Computed values

3C-SiC (F-43m), vacancy of Si next to interstitial H, 3C polytype, charge -1, spin 1, about C3v symmetry, nucleus: C with 4 Si at 1.88 to 1.91 Å, 2.97 Å from the atom with the most spin, mean of 6 alike | r2SCAN on HSE06 geometries (remark: in a test radical the isotropic part was over 25% off the all-electron value) | ¹³C Fermi contact term a: 7.89 MHz | dipolar part of the ¹³C hyperfine interaction, (A∥ − A_iso)/2: 1.87 MHz